Computed values

compound & symmetry & case & method & result \\
\hline
SnSTe & R$\bar{3}$m & - & rVV10 & frequency of the lowest Γ-point optical mode (negative values denote imaginary frequencies) 29.32 cm-1 \\
Rh$_{2}$ZnAl & Fm$\bar{3}$m & +2% strain along the [001] axis, no transverse cell relaxation & SOGGA11 & frequency of the lowest Γ-point optical mode (negative values denote imaginary frequencies) 163.7 cm-1 \\
In$_{5}$NP$_{3}$As & Imm2 & - & r2SCAN meta-GGA & frequency of the lowest Γ-point optical mode (negative values denote imaginary frequencies) 46.75 cm-1 \\
beta-cristobalite SiO$_{2}$ & I$\bar{4}$2d & +1.5% [110]/[001] shear strain & DFT (PBEsol) & frequency of the lowest Γ-point optical mode (negative values denote imaginary frequencies) 130.9 cm-1 \\
ordered In$_{0.5}$Ga$_{0.5}$AlO$_{3}$ & R$\bar{3}$ & uniaxially strained by +1% along [0001] & r2SCAN meta-GGA & frequency of the lowest Γ-point optical mode (negative values denote imaginary frequencies) 123.0 cm-1; lattice thermal conductivity (κ$_{xx}$ + κ$_{yy}$ + κ$_{zz}$)/3 at 300 K 9.198 W/m-K; κ$_{L}$ perpendicular to c at 300 K 10.14 W/m-K; κ$_{ph}$ ∥ c at 300 K 7.311 W/m-K; Tr(κ$_{L}$)/3 at 300 K with zero isotopic mass variance 9.216 W/m-K \\
Pb$_{3}$SnSSe$_{3}$ & Cm & - & PET-MAD-S 1.6 (machine-learned potential) & frequency of the lowest Γ-point optical mode (negative values denote imaginary frequencies) 32.86 cm-1 \\
L21 MnCo$_{2}$Al & - & +1.6% biaxial strain parallel to (001) & MACE-MPA-0 (machine-learned potential) & frequency of the lowest Γ-point optical mode (negative values denote imaginary frequencies) 211.9 cm-1 \\
NbPd4 & I4/m & - & PET-OMat-S (machine-learned potential) & frequency of the lowest Γ-point optical mode (negative values denote imaginary frequencies) 127.3 cm-1 \\
Ag$_{2}$CdSnSTe$_{3}$ & Cm & - & vdW-DF2 & frequency of the lowest Γ-point optical mode (negative values denote imaginary frequencies) 23.13 cm-1 \\
L12 Pt3Sn & Pm-3m & +1% biaxial strain in the (001) plane & HSE06 hybrid DFT & frequency of the lowest Γ-point optical mode (negative values denote imaginary frequencies) 87.08 cm-1 \\
Ag$_{2}$NaInBr$_{4}$ & P2/m & using the K$_{2}$NaInBr$_{4}$ cell parameters & r2SCAN meta-GGA & frequency of the lowest Γ-point optical mode (negative values denote imaginary frequencies) -57.11 cm-1 \\
HfNbFe & Imma & - & SG4 & frequency of the lowest Γ-point optical mode (negative values denote imaginary frequencies) 55.48 cm-1 \\
Sc$_{4}$InGaN$_{6}$ & C2/m & - & r2SCAN meta-GGA & frequency of the lowest Γ-point optical mode (negative values denote imaginary frequencies) 106.9 cm-1 \\
AlBN$_{2}$ & Pmc2$_{1}$ & pressure: 2 GPa & DFT (PBEsol) & frequency of the lowest Γ-point optical mode (negative values denote imaginary frequencies) 251.0 cm-1; lattice thermal conductivity (κ$_{xx}$ + κ$_{yy}$ + κ$_{zz}$)/3 at 300 K 81.87 W/m-K; Tr(κ$_{L}$)/3 at 300 K with zero isotopic mass variance 83.24 W/m-K \\
IrSiTe & P21/c & - & DFT (PBEsol) & frequency of the lowest Γ-point optical mode (negative values denote imaginary frequencies) 89.72 cm-1 \\
Cs2LaLuS4 & P-3m1 & - & r2SCAN meta-GGA & frequency of the lowest Γ-point optical mode (negative values denote imaginary frequencies) 35.49 cm-1; ε$_{∞}$ (isotropic average) 4.571; orientationally averaged refractive index in the long-wavelength limit 2.138; n$_{e}$ − n$_{o}$ -0.140 \\
IrCuAl2 & Fm-3m & - & vdW-DF3-opt2 & frequency of the lowest Γ-point optical mode (negative values denote imaginary frequencies) 116.9 cm-1 \\
K$_{2}$SnCd$_{2}$Te$_{4}$ & C2/m & - & HSE06 hybrid DFT & frequency of the lowest Γ-point optical mode (negative values denote imaginary frequencies) 19.66 cm-1 \\
GeSiCSn & Cc & at 10 GPa & SG4 & frequency of the lowest Γ-point optical mode (negative values denote imaginary frequencies) 79.96 cm-1 \\
YVS$_{4}$ & P$\bar{1}$ & pressure: 1 GPa & r2SCAN+D3(BJ) & frequency of the lowest Γ-point optical mode (negative values denote imaginary frequencies) 83.20 cm-1 \\
SrPbSO$_{6}$ & P312 & - & PET-MAD-S 1.6 (machine-learned potential) & frequency of the lowest Γ-point optical mode (negative values denote imaginary frequencies) 88.35 cm-1 \\
ZrNbAs & I4/mmm & -1.6% biaxial strain in the (001) plane & r2SCAN meta-GGA & frequency of the lowest Γ-point optical mode (negative values denote imaginary frequencies) 113.0 cm-1 \\
Pb$_{3}$ZnSe$_{2}$Te$_{2}$ & R3m & - & PET-MAD-S 1.6 (machine-learned potential) & frequency of the lowest Γ-point optical mode (negative values denote imaginary frequencies) -25.62 cm-1 \\
Sb2Ti4O11 & C2/m & - & CAM-B3LYP & frequency of the lowest Γ-point optical mode (negative values denote imaginary frequencies) -185.6 cm-1 \\